Pt2PdAl [P4/mbm] was studied in r2SCAN, where its volume-normalised absorption cross-section of a small spherical particle in water over 400–700 nm equals 14 μm²/μm³ and its volume-normalised absorption cross-section of a small spherical particle in water over 700–1350 nm equals 4.6 μm²/μm³. Within r2SCAN, Mg2Co3Cu [R-3m] is found to have a volume-normalised absorption cross-section of a small spherical particle in water over 400–700 nm of 20 μm²/μm³ and a volume-normalised absorption cross-section of a small spherical particle in water over 700–1350 nm of 4.8 μm²/μm³.